Calculated properties

Compound & Space group & System & Method & Result \\
\hline
BaMgAu$_{2}$Ga & I-4m2 & - & r2SCAN & cell volume per atom 24.0 Å^3/atom \\
Pd5CuGa6 & Cmmm & (010) surface, 19.5 Å film & PBEsol & average DOS within approximately ±0.2 eV of the Fermi level 0.318 states/eV per atom \\